DFT results

| crystal | case | functional | remark | result |
|---|---|---|---|---|
| substrate-free HfO₂ film 5 cation layers thick, cut parallel to the (111) plane of the monoclinic P21/c crystal | H₂O uptake: 5 per 49 Å² per face | one-shot HSE06 on r2SCAN+rVV10 orbitals and geometries | not checked against measurements; some molecules are loosely bound and turn easily; sensitive to the arrangement of H; the k-mesh can miss a band edge | mean IE of the two faces 6.12 eV; EA (average of both surfaces) 0.41 eV; calculated band-gap energy (counting any surface states) 5.71 eV |
| the gas-phase dissociative ionization e⁻ + Si(OH)(OMe)2 → Si(OMe)2⁺ + OH + 2 e⁻ | - | B2GP-PLYP-D3(BJ)//ωB97X-D3(BJ) | not checked against measurements | Eth (thermochemical, 0 K) 11.80 eV |